NaHFCl [R3m], (11-20) face, film thickness 6.1 Å by PW91 -> EA 1.68 eV
Rh3Cu2Pd [P-62m] by r2SCAN+rVV10 -> net magnetization 0.48 μB per atom
wurtzite SiGe [P63mc], (11-20) face, slab thickness 5.9 Å, H-passivated by RPBE -> IP 5.02 eV
In4GaSb5 [R3m], (11-20) surface, 7.0 Å film by GGA-PBE -> E_surf 0.37 J/m^2
Al2PSb [P3m1] by GGA-PBE -> isotropic shear modulus μ (Hill approximation) 34.75 GPa, VRH-averaged elastic modulus E 87.66 GPa, single-crystal elastic constant C11 111.1 GPa, single-crystal elastic constant C12 39.24 GPa, single-crystal elastic constant C13 29.51 GPa, single-crystal elastic constant C33 132.4 GPa
SnS2 (tin(IV) sulfide) [Fd-3m], (001) face, film thickness 5.2 Å by GGA-PBE (remark: doubtful: it includes the strain energy of another functional's geometry) -> E_surf 0.27 J/m^2
ZrN (zirconium mononitride) [P63/mmc], neutral N vacancy (V_N), N-rich environment, 36 atoms per supercell by r²SCAN -> E_form 3.73 eV
bcc iron, (110) face, film thickness 9.9 Å by LDA -> vacuum work function 4.92 eV; vs measured: work function = 5 eV (single crystal, (110) face, clean surface)
Zn6Te5Se [P31m], neutral Zn vacancy (V_Zn) (site 3 of 3), supercell size: 36 atoms, reference: pure elements by GGA-PBEsol (remark: doubtful) -> E_form 2.07 eV
In2AlGaS6 [R3], Cd substituting for In (site 1 of 2), 1 in 6 by GGA-PBEsol -> unit cell dimension a 6.323 Å, c lattice constant 16.95 Å, average of the 6 shortest interatomic distances from the doping site 2.644 Å, change in cell volume per atom -0.076 %
Ga4Se3S [P3m1], neutral S self-interstitial (S_i), biaxially strained by -2.4% in the (0001) plane, supercell of 32 atoms, pure-element chemical potentials by PBE+D3(BJ) -> E_form 1.49 eV
CsGdCdTe3 [Cmcm], Bi dopant on a Te site (Bi_Te) (3-fold site), 1 of 18 replaced by B3LYP -> computed largest energy gap near the Fermi level 1.065 eV, computed ε(lowest unoccupied) − ε(highest occupied) 0.907 eV, total magnetization of the cell 43 Bohr magnetons, largest single-site spin moment (m_max) 6.884 Bohr magnetons
Ti2N2ClBr [Pmm2] by PET-MAD-S 1.6+D3(BJ) (machine-learned potential) -> isotropic shear modulus μ (Hill approximation) 30.78 GPa, VRH-averaged elastic modulus E 75.54 GPa
TiTaAl4 [Amm2] by r²SCAN -> formation energy -0.38 eV atom⁻¹
WMoGeSi3 [P4mm], ε_biaxial = +2%, strain plane (001) by r²SCAN -> density of states within about 0.4 eV of the Fermi energy 0.122 states/eV per atom
BaPd2SbBi [Pmm2] by r²SCAN -> density of states within about 0.2 eV of the Fermi energy 0.519 states/eV per atom